Simulation summary

* Cd2SiS4 in I-42m: PBEsol lowest Γ-point phonon frequency excluding acoustic modes (imaginary reported as negative) 63.62 cm⁻¹, orientationally averaged electronic relative permittivity εr,∞ 5.503, static refractive index n(0) averaged over directions 2.346, signed birefringence (nε − nω) -0.008
* Si4GeSn3 in R3m, +2% biaxial strain in the (0001) plane, other dimensions held: PET-OMAD-S (machine-learned potential) lowest Γ-point phonon frequency excluding acoustic modes (imaginary reported as negative) 28.83 cm⁻¹
* polar orthorhombic hafnium dioxide in Pca2_1, No. 29, -1% (100) biaxial strain: PBEsol lowest Γ-point phonon frequency excluding acoustic modes (imaginary reported as negative) 125.1 cm⁻¹, average lattice thermal conductivity at 300 K 12.89 W m⁻¹ K⁻¹, average lattice thermal conductivity of the isotopically pure crystal at 300 K 12.94 W m⁻¹ K⁻¹ [lab value: unstrained HfO2 (phase not stated): thermal conductivity 1.14 W/(m K) (298 to 698 K)]
* Cr2Mn3Al in P4/mmm, No. 123, -1.5% (001) biaxial strain: PBEsol volume 10.9 A^3/atom